Calculated properties

DFT-r2SCAN gives Sr$_3$Ir$_2$O$_9$ (R$\bar{3}$) a compression modulus of 80 GPa.
DFT-r2SCAN gives RhIr$_6$ (R$\bar{3}$) a crystal density of 21.09 g/cm3, an energy above the convex hull of competing phases of -1 meV/atom, an energy of cohesion of 6.90 eV atom⁻¹ and a Fermi-level density of states of 0.93 per eV per atom.